With PBEsol on HSE06 geometries, we obtain for the (Ca(Zr)–Cl(O)) defect complex in m-ZrO2 (charge 0, spin 1/2, on the O site with 3 Zr at a mean 2.09 Å, about C1 symmetry, nucleus: Zr with 7 O at 2.05 to 2.25 Å, 4.5 Å from the atom with the most spin) (remark: this charge is never the stable one) a quadrupolar coupling constant of ⁹¹Zr of -23.8 MHz and a Voronoi spin population of the atom of 0.004 electrons. With PBEsol on HSE06 geometries, we obtain for Mn on Hf's site in HfZrO4 (Pc) (polar orthorhombic phase, Hf and Zr in alternate (001) planes, charge 0, spin 3/2, about C1 symmetry, nucleus: Zr with 7 O at 2.03 to 2.31 Å, 3.38 Å from the atom with the most spin) (remark: not checked against measurements) a quadrupolar coupling constant of ⁹¹Zr of -25.9 MHz.